First-principles data

Calculations on Sb substituting for Si at the (114)[1-10] symmetric tilt grain boundary in C11b WSi2 (substituting for Si 0.7 Å from the boundary plane, one solute atom per 0.82 nm²) with r2SCAN (remark: not checked against measurements) yield a segregation energy relative to a substitutional site in bulk WSi2 (negative = favorable segregation) of -0.07 eV.